Simulation summary

Crystal  Space group  Case  Functional  Calculated bandgap [eV]
trigonal AlInScN3  P3m1  under biaxial strain of +0.5% in the (0001) plane  GW (G0W0@PBE)  2.82